First-principles data

According to rev-vdW-DF2, scission of surface-bound RhCl(PF3) into surface-bound RhCl and PF3 on Rh(211) has a rhodium-phosphorus distance in the activated complex (bond being broken) of 2.86 angstrom, a transition-state imaginary-mode wavenumber with immobile slab atoms, sign dropped of 96 cm-1, a net Bader charge of the adsorbate at the transition state of -0.35 e and a ZPVE correction to the forward barrier height of -0.02 eV.
According to rev-vdW-DF2, the reaction RhH(PF3)3* → RhH(PF3)2* + PF3* on Si-terminated MnP-type RhSi(011) (axes b < a < c) has a rhodium-phosphorus distance in the activated complex (bond being broken) of 3.63 angstrom, a transition-state imaginary-mode wavenumber with immobile slab atoms, sign dropped of 47 cm-1, a net Bader charge of the adsorbate at the transition state of -0.42 e and a ZPVE correction to the forward barrier height of -0.02 eV.